{"compound": "θ-Al2O3", "space_group": "#12", "system": "N(O)-V(Al) associate", "method": "r2SCAN", "remark": "N_O–v_Al can rearrange into a lower defect", "binding energy (positive if they attract) (N_O(+1) + v_Al(0) → N_O–v_Al(+1)) [eV]": 4.26, "binding energy (positive if they attract) (N_O(+1) + v_Al(-1) → N_O–v_Al(0)) [eV]": 3.03, "binding energy (positive if they attract) (N_O(0) + v_Al(-2) → N_O–v_Al(-2)) [eV]": 0.98}